DFT results

According to r2SCAN+SOC, VIrGe [F-43m] has a spin splitting ΔE_VB of 0.00 meV, a valence-band spin-splitting constant of 0.06 eV Å and a spin splitting of the conduction band of 0.00 meV. According to DFT (r2SCAN), K2TiF8 [C2/m] has an electric field gradient (EFG) V_zz at potassium nuclei of -1.70 ×10²¹ V/m², an electric field gradient asymmetry η at the potassium nucleus of 0.53, an abs(C_Q) for K of 2.48 MHz, a highest ν_NQR(K) of 1.29 MHz, an electric field gradient (EFG) V_zz at titanium nuclei of 1.88 ×10²¹ V/m² and an electric field gradient asymmetry η at the titanium nucleus of 0.32.